DFT results

tetragonal LiMg₆MnO₈ (P4/mmm, #123), H dopant on an O site (HO) (next to 6 Mg), 1 in 16 | GGA-PBEsol | substitutional energy 5.23 eV
Mo4SSe7 (P3m1), P substituting for Se (site 3 of 7), 1 in 21 | LDA (remark: doubtful: it includes the strain energy of another functional's geometry) | substitutional energy 1.14 eV
MgCd4ZnTe6 (Cm), Al substituting for Cd (site 4 of 4), 1 in 12 | GGA-PBE (remark: doubtful) | substitutional energy 0.85 eV
Co8GeSi7 (R3), Pt substituting for Co (site 4 of 4), 1 in 16 | GGA-PBEsol | substitutional energy 0.59 eV
orthorhombic MgW (Cmmm, #65), Cd dopant on a Mg site (CdMg), under -1% of biaxial strain in the (010) plane, 1 in 18 | GGA-PBE (remark: doubtful: it includes the strain energy of another functional's geometry) | substitutional energy 0.09 eV
rhombohedral As₂Cu₄K (R3̄m, #166), Sn dopant on an As site (SnAs), 1 in 8 | PET-OMAD-S (machine-learned potential) | substitutional energy 0.61 eV
hexagonal MoS₂Se₂W (P6̄m2, #187), Sc dopant on a Mo site (ScMo), 1 in 4 | LDA (remark: doubtful: it includes the strain energy of another functional's geometry) | substitutional energy 0.22 eV
LiGaS2 (I-42d), Cl substituting for S, 1 in 16 | PBE+D3(BJ) (remark: doubtful: it includes the strain energy of another functional's geometry) | substitutional energy 1.25 eV
In2Ga3AlN6 (Cm), Sn substituting for In (site 2 of 2), 1 in 6 | GGA-PBEsol | substitutional energy 0.92 eV
stannite Cu₂HgSiTe₄, B dopant on a Si site (BSi), 1 in 4 | r²SCAN | substitutional energy 1.10 eV
tetragonal La (I4/mmm, #139), substitutional Y impurity (YLa), 1 in 36 | GGA-PBEsol | substitutional energy 0.05 eV
rhombohedral AlAs₄GaIn₂ (R3m, #160), Hg dopant on a Ga site (HgGa), 1 in 4 | GGA-PBEsol (remark: doubtful: it includes the strain energy of another functional's geometry) | substitutional energy 1.21 eV